Calculations on the reaction HCOOH* → HCOO* + H* on Ru(10-15) precovered with 2.2 TMM per nm² (1.35 nm² cell, tmm: trimethylenemethane) with rev-vdW-DF2 (remark: this method missed its lab check on clean surfaces' barriers; the layer rearranges into a lower form than its reference; an adsorbed state may be short-lived; the layer has a lower arrangement that the search missed; the barrier may be too high, as the path starts above the reactants' lowest state; counts from the reactant's rearranged layer; the top may be too high, as its layer is in a higher form than the reactant's; the search may have missed a lower arrangement of the layer) yield a reaction barrier measured from the adsorbed reactant of 0.71 eV. Calculations on an O atom (bonded to 2 Ga and 1 Zn at 1.85 to 1.94 Å) in non-crystalline Ga-Zn oxide of metal composition Ga:Zn = 5:1 (undefected host, quenched structure no. 5) with DFT (r2SCAN) (remark: such values missed their lab check; a learned potential made the glass) yield a ¹⁷O quadrupolar coupling constant C_Q of 6.67 MHz and a η (EFG) of 0.26. With r²SCAN+rVV10, we obtain for a C atom (in C9H17N2Zr; bonded to 3 H and N; one of 4 alike) of the adsorbed product of the step ZrCp(NMe2)3 → Zr(C5H5)(NMe2)2* + NMe2* on bare TiN (100) substrate (adsorption density 0.86 nm⁻²) (remark: the program warned about the relaxation's electronic state; the product may have lower forms) a shortest C–H bond of 1.08 angstrom, a max. C-H bond distance of 1.10 angstrom, a C–N bond length of 1.46 angstrom and a height relative to the topmost heavy atom of the surface before adsorption of 2.9 angstrom. With optB88-vdW//rev-vdW-DF2, we obtain for the dissociation of adsorbed N2O into adsorbed NO and N on Mo(110) with 1.7 preadsorbed ethylbenzene molecules per nm² (1.75 nm² cell, PhEt: ethylbenzene) (remark: not checked against measurements; it may split as it lands; the search may have missed a lower arrangement of the layer) an energy of reaction with all species adsorbed separately of -2.16 eV. Calculations on the adsorbed product of the step O-H* + SiMe3(NMe2) → O-SiMe3* + HNMe2 on hydroxylated (001) face of monoclinic-phase ZrO2 bearing 7.5 bridging OH groups per square nanometer (adsorption density 0.93 nm⁻²) with r²SCAN on r²SCAN+rVV10 geometries (remark: the product may have lower forms) yield an adsorption-induced vacuum level shift ΔE_vac (relative to the surface without adsorbate) of -0.15 eV. Calculations on the reaction O-H* + Ta(NMe2)5 → O-Ta(NMe2)4* + HNMe2 (first ligand exchange) on Si(100)-(2×1), with one OH and one H on each dimer, and every OH on the same side of the row (1.18 nm² cell) with r²SCAN+rVV10 (remark: its k-points omit Γ, so the gap may be too wide) yield a slab ε_LUMO referenced to the vacuum level (after the step, any evolved gas removed) of -2.85 eV. Calculations on WC (P-6m2) (WC-type structure, in biaxial tension in (10-10), equal strains in the plane, free along its normal) with DFT (r2SCAN) yield a mean in-plane Cauchy stress at a biaxial strain of 0.8% of 7.18 GPa, a mean in-plane Cauchy stress at a biaxial strain of 2% of 17.2 GPa, a mean in-plane Cauchy stress at a biaxial strain of 4% of 31.9 GPa, a mean in-plane Cauchy stress at a biaxial strain of 6% of 43.8 GPa, a mean in-plane Cauchy stress at a biaxial strain of 8% of 53.5 GPa and a mean in-plane Cauchy stress at a biaxial strain of 10% of 60.8 GPa. Calculations on Si2H6 adsorbed on Si-terminated TaSi2(10-12) precovered with 11.8 Si per nm² (1.53 nm² cell) with rev-vdW-DF2 yield a sum of net atomic Bader charges over the adsorbate of -0.05 e, a work function change upon adsorption, ΔΦ of -0.03 eV and a highest harmonic vibrational frequency of the adsorbate of 2158 1/cm.